First-principles data

cubic Ba₂HgGe [#225] was studied in r²SCAN+rVV10, where its net moment equals 0.00 μB/atom.
Within r2SCAN meta-GGA, TiTa2W3Ru3Sn [P4/nmm] is found to have a net moment of 0.00 μB/atom.
Within r2SCAN meta-GGA, hexagonal Mg₄P₆N₁₂Te [#186] is found to have an energy of formation of -0.78 eV/atom.
Within r2SCAN meta-GGA, cubic RbKAu₄ [#216] is found to have a density of 10.86 g/cm³, an energy above competing phases of 52 meV/atom, a cohesive energy of 2.81 eV/atom and a states at Fermi level of 0.28 per eV per atom.
Within r²SCAN, Reuss's bound at 300 K, tetragonal La₂NiN₂ [#139] is found to have a Reuss bulk modulus at 300 K by r2SCAN of 113.8 GPa.
cubic Zr₃Ag [#225] was studied in a learned potential, harmonic, on a structure that the potential relaxed and DFT didn't, where its lowest optical phonon at Γ (negative if imaginary) by a learned potential equals 135 cm⁻¹, its highest phonon at Γ without the LO shift by a learned potential equals 159 cm⁻¹, its lowest phonon among the waves that double the cell (negative if imaginary) by a learned potential equals 58 cm⁻¹, its most imaginary phonon (negative, or 0 if there is none) by a learned potential equals 0 cm⁻¹, its top of the phonon spectrum by a learned potential equals 166 cm⁻¹ and its mean phonon frequency by a learned potential equals 118 cm⁻¹.
CaSc4Rh5 [P4/mmm] was studied in r²SCAN, with independent particles, where its film's extinction coefficient k at 193 nm equals 2.54, its film's refractive index n at 193 nm equals 1.18 and its thickness for an optical density of 3 at 193 nm equals 43 nm.
Within r2SCAN meta-GGA, monoclinic HgZn₂PdO₄ [#10] is found to have a net moment of 0.00 μB/atom.
trigonal Ta₂CS₂ [#164] was studied in vdW-DF-cx, where its density equals 9.32 g/cm³, its energy above competing phases equals 89 meV/atom and its states at Fermi level equals 0.42 per eV per atom.
Within Boltzmann equation in PET-OMat, on a structure that the potential relaxed and DFT didn't, trigonal Mg₄VO₅ [#164] (temperature: 300) is found to have a share of the lattice thermal conductivity that is tunnelling between modes at 300 K by the Boltzmann equation in a learned potential of 3.40 %, a share of the heat-carrying phonons' scattering that is by four-phonon collisions at 300 K by the Boltzmann equation in a learned potential of 8.2 %, a free path beyond which half of the heat is carried at 300 K by the Boltzmann equation in a learned potential of 17.6 nm, a lattice thermal conductivity along a at 300 K by the Boltzmann equation in a learned potential of 20.86 W/(m K), a lattice thermal conductivity along b at 300 K by the Boltzmann equation in a learned potential of 20.86 W/(m K) and a lattice thermal conductivity along c at 300 K by the Boltzmann equation in a learned potential of 14.44 W/(m K).
Within AMSET without the carriers' screening of phonons (r²SCAN's bands fitted to HSE06's, with spin-orbit coupling), orthorhombic Ca₃Al₂Sb₄ [#58] (temperature: 900, bands: hse06, carriers: holes, doping: 19) is found to have a Seebeck coefficient with 10¹⁹ holes per cm³ at 900 K by AMSET of 243 μV/K, a peak power factor with holes at 900 K by AMSET of 4.5 μW/(cm K²), a peak power factor with holes at 900 K by AMSET along the best axis of 7.5 μW/(cm K²), a ratio of the best axis's peak power factor with holes at 900 K by AMSET to the worst axis's at that doping of 7.7 and a peak figure of merit with holes at 900 K for an assumed lattice of 0.32.
Within r²SCAN+U, monoclinic Ni₂V₂O₇ [#12] is found to have a net moment of 0.00 μB/atom.